{"compound": "(112) facet of tetragonal WSi2, Si-terminated, with adsorbed CH", "system": "slab cell with a surface area of 1.24 nm²", "method": "RPBE//rev-vdW-DF2", "remark": "not checked against measurements", "mean formation energy per adsorbate (0.8 per nm², against CH4(g) and H2(g)) [eV]": 1.14, "mean formation energy per adsorbate (3.2 per nm², against CH4(g) and H2(g)) [eV]": 1.23, "mean formation energy per adsorbate (9.6 per nm², against CH4(g) and H2(g)) [eV]": 1.70}
{"compound": "gas-phase dissociation SiCpCl3 → SiCl3 + Cp", "method": "ωB97M-V//ωB97X-D3(BJ)", "remark": "not checked against measurements", "bond dissociation energy at 0 K [eV]": 3.25}
{"compound": "hexagonal Co (cobalt metal)", "space_group": "P63/mmc, hexagonal", "system": "cleavage through a sheet of In on Co sites in the (0001) plane, In coverage 4.78 atoms nm⁻² or 1 per 4 primitive 1×1 cells, no net cell charge, cleavage through a 1.98 Å interlayer gap", "method": "r²SCAN on rescaled PBEsol geometries", "remark": "not checked against measurements", "relaxed work of separation (both faces together) [J/m²]": 2.58}
{"compound": "aqueous cleavage of the Zn-O bond of Zn(OH)(H2O)2-OSn(OH)3 (a cluster model of an oxide of In, Ga, Zn or Sn, such as IGZO or ITO) by acid hydrolysis with H3O⁺", "system": "extra explicit H2O: 3, etchant: 1 mol/L, reaction type: hydrolysis", "method": "ωB97M-V/SMD//B3LYP-D4", "remark": "this method missed its lab check; a structure keeps a stray imaginary mode; includes the metal's uptake of water; the metal may hold too few waters; forms with a further bridge, which can be much lower, were left out", "electronic energy of the reactant complex relative to the separated reactants [kJ/mol]": -203.3}